{"compound": "orthorhombic Cu₂O", "space_group": "#66", "method": "r2SCAN+U+rVV10", "density [g/cm³]": 6.05, "expt.": "Cu2O (Pn-3m): density 6 g/cm³ (293 to 298 K)"}
{"compound": "orthorhombic Y₂Co₂NiSi", "space_group": "#63", "method": "DFT-r2SCAN", "density [g/cm³]": 6.78, "energy above competing phases [meV/atom]": 85, "cohesive energy [eV/atom]": 4.90, "states at Fermi level [per eV per atom]": 0.50}
{"compound": "Pd5Cu4Be9", "space_group": "P4/mmm", "method": "DFT-r2SCAN", "density [g/cm³]": 7.60, "energy above competing phases [meV/atom]": 27, "cohesive energy [eV/atom]": 4.25, "states at Fermi level [per eV per atom]": 0.30}
{"compound": "Ca4Ta2O9", "space_group": "P21/c", "method": "DFT-r2SCAN", "density [g/cm³]": 5.79, "energy above competing phases [meV/atom]": -35, "cohesive energy [eV/atom]": 6.66}
{"compound": "monoclinic ordered Hf₀.₅Zr₀.₅NI₀.₅Br₀.₅", "space_group": "#11", "method": "DFT-r2SCAN", "density [g/cm³]": 5.83, "energy above competing phases [meV/atom]": 5, "cohesive energy [eV/atom]": 5.81}
{"compound": "orthorhombic Y₃Cu₄Al₂", "space_group": "#38", "method": "DFT-r2SCAN", "density [g/cm³]": 5.71, "cohesive energy [eV/atom]": 4.28, "states at Fermi level [per eV per atom]": 0.607}
{"compound": "tetragonal Ca₂As₂O₇", "space_group": "#92", "method": "DFT-r2SCAN", "density [g/cm³]": 3.85, "energy above competing phases [meV/atom]": 9, "cohesive energy [eV/atom]": 4.98}
{"compound": "hexagonal HfTi₂Nb₂C₄As", "space_group": "#194", "method": "DFT-r2SCAN", "density [g/cm³]": 7.91, "energy above competing phases [meV/atom]": 2, "cohesive energy [eV/atom]": 7.11, "states at Fermi level [per eV per atom]": 0.39}
{"compound": "orthorhombic Cu₂AlTe₃", "space_group": "#44", "method": "DFT-r2SCAN", "density [g/cm³]": 5.59, "energy above competing phases [meV/atom]": 2, "cohesive energy [eV/atom]": 3.34, "states at Fermi level [per eV per atom]": 0.48}
{"compound": "tetragonal Ra₃GaN₃", "space_group": "#123", "method": "DFT-r2SCAN", "density [g/cm³]": 7.35, "energy above competing phases [meV/atom]": 92, "cohesive energy [eV/atom]": 3.52}
{"compound": "orthorhombic CsPt₅SnTe₂", "space_group": "#65", "method": "DFT-PBEsol", "density [g/cm³]": 11.90, "energy above competing phases [meV/atom]": 57, "states at Fermi level [per eV per atom]": 0.30}
{"compound": "orthorhombic Al₃SbTe₃", "space_group": "#31", "method": "r2SCAN+rVV10", "density [g/cm³]": 4.49, "cohesive energy [eV/atom]": 3.47}